DFT results

crystal  symmetry  case  method  calculated band gap [eV]
CdAg2GeSe2Te2  Fmm2  -  HSE06 hybrid DFT  0.44
Cu2Ag  I4/mmm  (110) surface, 7.7-Å-thick slab  DFT (PBEsol)  0.00
Ni4Pt5  C2/m  -  r2SCAN+rVV10  0.00
In2AgAu6  P4_2/mnm  (100) surface, 8.9-Å-thick slab  vdW-DF-cx  0.00